Simulation summary

[r2SCAN on r2SCAN+rVV10 geometries] amorphous SiO2 surface at a coverage of 4.1 OH per nm², C atom (in C4H11O2Si; bonded to 3 H and O) of the adsorbed product of the step O-Si(nPr)(OMe)2* + H2O → O-Si(nPr)(OH)(OMe)* + MeOH (earlier: Si(nPr)(OMe)3 binds at O-H and loses OMe as MeOH), coverage 0.69 per nm² (remark: one small patch, and a learned potential made the glass; the surface is metastable, as it has a lower form; the product may have lower forms): initial-state Bader charge of C (no core hole) = 0.51 e, Bader atomic charge q(C) in the core-hole final state, hole charge counted = -0.56 e, adsorbate's uptake of Bader electrons in response to core ionisation (overstates the charge transfer) = 0.06
[r2SCAN on r2SCAN+rVV10 geometries] Ru(0001)-(2×2) with 0.25 ML of O in hcp sites, C atom (in C9H9O3Ru; bonded to 2 H, C and Ru; C-C 1.42 Å, C-Ru 2.25 Å) of the adsorbed product of the step Ru(dmbd)(CO)3 → C9H9O3Ru* + H* (Ru(dmbd)(CO)3 dissociates at a C-H bond of one of the diene's methyls; dmbd = 2,3-dimethylbutadiene), coverage 0.99 per nm² (remark: the product may have lower forms): initial-state Bader charge of C (no core hole) = -0.11 e, Bader atomic charge q(C) in the core-hole final state, hole charge counted = -1.18 e, adsorbate's uptake of Bader electrons in response to core ionisation (overstates the charge transfer) = 0.89
[r2SCAN on r2SCAN+rVV10 geometries] bare α-Al2O3(0001), C atom (bonded to H and 2 C) of intact adsorbed acetylacetone (enol), coverage 0.73 per nm² (remark: at best metastable, as a reacted form is lower; less sure, as electrons probably drifted into a level that the hole pulls down): Bader atomic charge q(C) in the core-hole final state, hole charge counted = -1.24 e, adsorbate's uptake of Bader electrons in response to core ionisation (overstates the charge transfer) = 0.21
[r2SCAN on r2SCAN+rVV10 geometries] p(2×1)-O/Mo(110) (0.5 ML, threefold hollow), C atom (bonded to 3 H and C; one of 4 alike) of intact adsorbed SiH3(NiPr2), coverage 0.89 per nm² (remark: at best metastable, as a reacted form is lower; the hole is probably overscreened in this small cell): Bader atomic charge q(C) in the core-hole final state, hole charge counted = -1.10 e, adsorbate's uptake of Bader electrons in response to core ionisation (overstates the charge transfer) = 0.28
[r2SCAN on r2SCAN+rVV10 geometries] hydroxylated (-111) surface of monoclinic HfO2 with 2.3 terminal and 2.3 bridging OH groups per nm², C atom (in C7H9Ru; bonded to 3 C and Ru) of the adsorbed product of the step O-H* + Ru(EtCp)2 → O-Ru(EtCp)* + EtCpH, coverage 0.76 per nm² (remark: the product may have lower forms): initial-state Bader charge of C (no core hole) = -0.10 e, Bader atomic charge q(C) in the core-hole final state, hole charge counted = -1.14 e, adsorbate's uptake of Bader electrons in response to core ionisation (overstates the charge transfer) = 0.29